Within DFT (r2SCAN), TiRh3Ge2 [P63/mmc] is found to have a magnitude of the Ge quadrupole coupling constant of 46.2 MHz and a highest-frequency Ge NQR line of 7.70 MHz.
Within DFT (r2SCAN), BaPaTaO6 [P-31c] is found to have a magnitude of the O quadrupole coupling constant of 0.571 MHz and a highest-frequency O NQR line of 0.154 MHz.
Within DFT (r2SCAN), Co6Sn4B [P63/mmc] is found to have a magnitude of the B quadrupole coupling constant of 0.228 MHz and a highest-frequency B NQR line of 0.114 MHz.
Within DFT (r2SCAN), Al2Ag2MgSr [P-3m1] is found to have a magnitude of the Al quadrupole coupling constant of 5.90 MHz and a highest-frequency Al NQR line of 1.77 MHz.
In2ScLiI6 [R3] was studied in r2SCAN+rVV10, where its magnitude of the Sc quadrupole coupling constant equals 1.31 MHz and its highest-frequency Sc NQR line equals 0.280 MHz.
Al2Pd3La [P6/mmm] was studied in DFT (r2SCAN), where its magnitude of the Pd quadrupole coupling constant equals 66.2 MHz, its highest-frequency Pd NQR line equals 19.5 MHz, its electric field gradient Vzz at Al equals -2.44 ×10²¹ V/m², its electric field gradient asymmetry η at the aluminum nucleus equals 0.00, its magnitude of the Al quadrupole coupling constant equals 8.64 MHz and its highest-frequency Al NQR line equals 2.59 MHz.
Within DFT (r2SCAN), LiKCsH3 [P21/m] is found to have a magnitude of the K quadrupole coupling constant of 1.73 MHz, a highest-frequency K NQR line of 0.955 MHz, an electric field gradient Vzz at Li of -0.22 ×10²¹ V/m², an electric field gradient asymmetry η at the lithium nucleus of 0.76, a magnitude of the Li quadrupole coupling constant of 0.216 MHz and a highest-frequency Li NQR line of 0.118 MHz.
HgAgTeI [R3m] was studied in r2SCAN+rVV10, where its magnitude of the I quadrupole coupling constant equals 83.9 MHz and its highest-frequency I NQR line equals 25.2 MHz.
Within r2SCAN+rVV10, C9H6IN [P21/c] is found to have a magnitude of the I quadrupole coupling constant of 1886 MHz and a highest-frequency I NQR line of 565 MHz.
Al6GaMg [Amm2] was studied in DFT (r2SCAN), where its magnitude of the Ga quadrupole coupling constant equals 2.63 MHz and its highest-frequency Ga NQR line equals 1.38 MHz.
ZrBaGe3O9 [P-6c2] was studied in DFT (r2SCAN), where its magnitude of the Zr quadrupole coupling constant equals 1.68 MHz, its highest-frequency Zr NQR line equals 0.504 MHz, its electric field gradient Vzz at Ge equals 6.31 ×10²¹ V/m², its electric field gradient asymmetry η at the germanium nucleus equals 0.77, its magnitude of the Ge quadrupole coupling constant equals 29.9 MHz and its highest-frequency Ge NQR line equals 4.74 MHz.
Within DFT (r2SCAN), ZrNiZn2 [Cmcm] is found to have a magnitude of the Ni quadrupole coupling constant of 16.6 MHz, a highest-frequency Ni NQR line of 8.41 MHz, an electric field gradient Vzz at Zn of 3.01 ×10²¹ V/m², an electric field gradient asymmetry η at the zinc nucleus of 0.76, a magnitude of the Zn quadrupole coupling constant of 8.89 MHz and a highest-frequency Zn NQR line of 2.45 MHz.